Relaxed structures from a DFT study of the reaction Si-O + NH3 → Si-NH2 + H-O of one molecule with one Si-O bond in amorphous Y2Si2O7

They can include metastable forms, forms that only their symmetry keeps from distorting, and reference structures, such as a clean host or a free molecule. Many lattices were held, and may come from another functional. Learned potentials proposed many of the starting structures, and made any amorphous part.

A cell of the film with the gas or its products, at a minimum along the reaction's path (3 H, 1 N, 70 O, 20 Si and 20 Y atoms), relaxed in r2SCAN+rVV10:
114
Lattice="11.3825 -0.0127 -0.055 -0.011 11.2241 0.1663 -0.0553 0.1671 11.233" pbc="T T T"
O 8.468 1.294 0.048
O 3.09 2.733 0.158
O 7.016 4.192 0.23
O 1.647 6.585 0.224
Si 1.232 8.187 0.205
O 4.808 5.59 0.251
Si 7.662 5.67 0.439
O 10.995 8.275 0.369
O 8.652 9.34 0.368
Y 10.135 3.139 0.746
Si 0.462 5.525 0.77
H 4.844 6.261 0.98
O 11.365 0.993 1.121
H 6.358 7.588 1.106
O 2.005 9.223 1.093
O 0.858 4.027 1.196
Y 4.27 9.741 1.285
O 2.93 0.541 1.41
O 8.807 5.217 1.537
N 7.064 6.946 1.475
O 5.926 11.15 1.827
O 4.339 7.433 1.936
O 5.106 2.628 1.956
O 11.272 6.321 2.002
Y 8.221 11.033 1.982
Y 9.354 7.469 2.241
Y 2.566 3.069 2.422
H 6.696 6.684 2.394
Si 5.654 1.226 2.588
Y 7.069 3.884 2.558
O 10.346 9.526 2.734
Y 1.313 10.645 2.731
O 9.61 2.977 2.882
O 2.908 5.297 2.904
O 7.206 1.67 2.952
Si 4.169 6.322 3.073
O 7.75 9.155 3.153
O 3.385 9.711 3.293
O 5.468 5.382 3.38
O 9.222 0.289 3.782
O 0.817 3.474 3.826
O 1.4 8.109 3.786
O 4.997 0.777 4.018
Y 1.03 5.921 3.968
O 2.265 0.839 4.125
Si 10.616 3.509 4.061
Si 10.118 10.209 4.197
O 10.34 5.122 4.321
Si 2.834 8.595 4.294
O 8.399 7.026 4.396
O 3.721 2.938 4.454
O 3.848 7.235 4.473
Si 7.932 8.552 4.627
O 7.358 3.889 4.723
Si 3.659 1.353 4.787
O 0.193 10.571 4.776
Y 8.13 1.8 5.015
O 9.292 9.299 5.333
Y 5.157 4.276 5.406
O 10.065 2.843 5.466
O 6.645 8.886 5.59
Y 8.759 5.226 5.8
O 2.921 9.216 5.786
O 1.214 6.116 6.075
O 7.504 0.147 6.237
O 6.083 6.137 6.312
Y 1.576 11.024 6.342
O 3.575 0.915 6.357
Y 4.545 7.945 6.618
O 6.003 2.59 6.822
O 3.704 4.86 6.819
Si 6.827 9.993 6.843
O 11.282 0.752 7.136
Si 0.699 5.484 7.407
O 8.404 3.468 7.45
O 10.518 5.017 7.454
O 0.594 9.308 7.541
O 5.341 10.004 7.492
O 8.173 6.377 7.697
Y 9.854 10.366 7.719
Y 10.496 2.605 7.829
Si 6.582 6.148 7.854
O 7.854 9.294 7.861
Si 6.917 3.252 7.973
O 1.465 4.136 7.974
O 2.965 7.842 8.086
Si 3.147 4.185 8.153
Y 4.914 0.886 8.251
Si 1.426 8.222 8.36
O 0.631 6.768 8.508
O 8.963 1 8.611
O 3.842 2.798 8.631
O 6.3 4.673 8.55
O 5.699 7.27 8.621
Y 9.798 6.49 9.129
O 6.74 2.317 9.322
O 9.781 8.731 9.34
O 3.458 5.144 9.416
Si 7.845 1.094 9.794
O 6.829 11.068 9.843
O 1.58 8.736 9.915
Y 6.953 8.877 9.868
O 10.846 2.363 10.064
Y 3.789 7.159 10.123
O 4.171 0.608 10.332
O 1.599 0.859 10.291
O 7.99 6.713 10.38
O 10.689 10.856 10.411
Y 4.88 3.795 10.612
Si 0.077 1.03 10.794
O 10.645 5.388 10.809
O 5.064 8.784 10.844
Si 9.974 9.458 10.765
Si 2.945 1.305 11.115

A cell of the film after the reaction (3 H, 1 N, 70 O, 20 Si and 20 Y atoms), relaxed in r2SCAN+rVV10:
114
Lattice="11.3825 -0.0127 -0.055 -0.011 11.2241 0.1663 -0.0553 0.1671 11.233" pbc="T T T"
O 8.584 1.358 -0.018
O 2.808 2.419 0.176
Si 7.435 5.701 0.275
O 1.504 6.575 0.272
Si 1.241 8.194 0.3
H 2.722 4.611 0.378
O 8.707 9.389 0.507
Y 10.15 3.052 0.618
O 11.03 8.457 0.598
O 8.245 4.373 0.747
O 3.579 4.715 0.824
Si 0.318 5.542 0.821
O 3.236 0.089 1.118
O 0.119 0.891 1.055
O 0.826 4.085 1.229
O 2.188 9.011 1.223
H 6.832 7.572 1.401
Y 4.48 9.524 1.539
O 5.255 2.508 1.647
N 7.411 6.774 1.7
O 6.145 11.071 1.728
O 4.287 7.249 1.838
O 11.023 6.29 2.028
Y 8.406 11.176 2.036
Y 9.471 7.836 2.317
Si 5.752 1.152 2.416
Y 2.552 3.227 2.42
Y 6.962 3.85 2.501
H 6.898 6.466 2.54
Y 1.451 10.655 2.647
O 9.693 3.012 2.753
O 10.424 9.814 2.825
O 7.223 1.687 2.966
Si 4.132 6.277 3.093
O 2.824 5.34 3.248
O 7.874 9.306 3.245
O 5.445 5.343 3.343
O 3.395 9.732 3.477
O 2.38 1.124 3.645
O 4.996 0.717 3.779
O 1.415 8.097 3.829
O 9.267 0.481 3.936
O 0.813 3.538 3.884
Si 10.596 3.468 4.037
Y 0.888 5.949 4.024
O 10.256 5.065 4.332
Si 10.252 10.471 4.317
O 3.949 2.985 4.379
Si 2.845 8.546 4.404
Si 3.71 1.389 4.532
O 8.651 7.24 4.504
O 3.977 7.287 4.46
O 7.367 3.962 4.637
Si 8.085 8.733 4.74
O 0.388 10.758 4.777
Y 7.991 1.884 5.141
O 10.057 2.746 5.417
Y 5.18 4.422 5.423
O 9.427 9.541 5.442
O 6.738 8.975 5.618
Y 8.73 5.343 5.783
O 2.882 9.059 5.94
O 3.593 0.88 6.083
O 1.198 6.284 6.093
O 6.914 0.361 6.324
O 6.301 6.158 6.302
Y 1.668 10.935 6.458
O 6.085 2.8 6.775
O 3.829 5.339 6.905
Y 4.393 7.727 6.868
Si 6.73 10.04 6.888
O 0.024 0.75 7.231
O 8.478 3.524 7.373
O 10.572 5.038 7.448
Si 0.72 5.592 7.413
O 0.684 9.289 7.614
O 5.304 9.877 7.648
Y 10.567 2.627 7.729
O 8.31 6.539 7.696
O 7.944 9.534 7.817
Y 5.024 1.009 7.907
O 1.598 4.294 7.894
Si 6.734 6.243 7.867
Y 10.006 10.366 7.889
Si 7.012 3.371 7.974
Si 3.251 4.423 8.114
O 3.92 2.972 8.319
O 9.004 1.096 8.507
O 3.027 7.881 8.521
O 6.492 4.783 8.577
O 0.643 6.798 8.579
O 5.821 7.304 8.646
Si 1.474 8.246 8.563
Y 9.836 6.495 9.175
O 6.829 2.394 9.284
O 3.539 5.139 9.527
O 9.749 8.697 9.466
Si 7.919 1.154 9.736
Y 6.968 8.96 9.813
O 11.051 2.32 9.95
O 6.939 11.12 9.861
O 4.303 1.008 10.016
O 1.25 8.882 10.031
O 1.67 0.518 10.151
O 10.605 10.881 10.301
O 8.019 6.845 10.419
Y 4.631 3.448 10.624
Si 0.195 0.952 10.669
Y 4.151 6.795 10.819
Si 9.992 9.484 10.844
O 10.548 5.347 10.853
Si 3 1.054 10.962
O 5.272 8.676 11.042
O 5.877 5.365 11.245

A cell of the film after the gas was taken out (70 O, 20 Si and 20 Y atoms), relaxed in r2SCAN+rVV10:
110
Lattice="11.3825 -0.0127 -0.055 -0.011 11.2241 0.1663 -0.0553 0.1671 11.233" pbc="T T T"
O 2.978 2.567 0.173
O 7.991 3.983 0.203
Si 7.405 5.52 0.16
O 1.51 6.469 0.211
Si 1.192 8.083 0.24
O 8.639 9.291 0.36
Y 10.005 2.994 0.495
O 10.964 8.283 0.502
Si 0.33 5.418 0.771
O 0.137 0.878 1.051
O 0.747 3.915 1.113
O 2.109 8.992 1.126
O 3.115 0.197 1.193
Y 4.409 9.532 1.416
O 5.275 2.6 1.603
O 4.246 7.158 1.643
O 7.784 6.051 1.67
O 6.016 11.101 1.705
Y 8.277 11.016 1.944
O 11.077 6.175 1.999
Y 9.29 7.542 2.207
Si 5.733 1.237 2.371
Y 2.346 2.98 2.372
Y 7.088 3.989 2.476
Y 1.365 10.52 2.621
O 9.522 3.206 2.657
O 2.775 5.179 2.723
O 10.295 9.649 2.699
O 7.24 1.679 2.859
Si 4.092 6.143 2.875
O 7.735 9.12 3.109
O 5.345 5.208 3.284
O 3.404 9.593 3.375
O 1.351 8.039 3.734
O 9.203 0.377 3.801
O 2.29 0.901 3.844
O 4.976 0.869 3.769
O 0.695 3.42 3.77
Y 0.964 5.854 3.926
Si 10.485 3.493 3.955
Si 10.134 10.316 4.181
O 10.304 5.088 4.347
O 3.791 7.047 4.301
Si 2.808 8.422 4.292
O 3.681 2.983 4.428
O 8.524 7.096 4.436
Si 3.655 1.371 4.596
O 7.3 3.903 4.645
Si 7.956 8.588 4.621
O 0.256 10.576 4.693
Y 7.9 1.779 5.025
O 9.926 2.732 5.305
O 9.285 9.423 5.312
Y 5.12 4.345 5.373
O 6.632 8.866 5.531
Y 8.708 5.245 5.758
O 2.877 8.94 5.826
O 1.279 6.073 6.021
O 3.617 0.81 6.131
O 6.902 0.242 6.256
O 6.223 6.086 6.29
Y 1.642 10.889 6.276
O 6.047 2.693 6.725
Y 4.373 7.633 6.788
Si 6.694 9.923 6.812
O 3.853 5.236 6.999
O -0.01 0.677 7.1
O 8.453 3.453 7.372
O 10.584 4.93 7.4
Si 0.738 5.481 7.369
O 0.71 9.25 7.533
O 5.276 9.752 7.588
Y 10.519 2.523 7.668
O 8.248 6.399 7.674
O 7.912 9.394 7.729
Y 9.988 10.259 7.754
Si 6.975 3.27 7.915
Si 6.668 6.126 7.855
Y 5.029 0.869 7.964
O 1.613 4.232 7.977
Si 3.264 4.328 8.213
O 8.99 0.951 8.431
O 3.957 2.878 8.386
O 0.599 6.752 8.461
O 3.006 7.774 8.456
Si 1.454 8.182 8.486
O 6.419 4.66 8.563
O 5.749 7.186 8.645
Y 9.803 6.412 9.131
O 6.811 2.281 9.221
O 9.754 8.636 9.364
Si 7.894 1.02 9.647
O 3.57 5.007 9.663
O 6.844 11.042 9.689
Y 6.957 8.876 9.752
O 10.963 2.231 9.897
O 1.25 8.781 9.97
O 4.346 0.962 10.12
O 1.699 0.643 10.154
O 7.934 6.759 10.345
O 10.669 10.784 10.31
Y 4.88 3.369 10.55
Y 4.155 6.912 10.567
Si 0.181 0.911 10.662
O 10.479 5.31 10.845
O 5.141 8.801 10.841
Si 9.976 9.393 10.772
Si 3.011 1.156 11.005
O 8.501 1.307 11.133
O 5.734 5.439 11.276
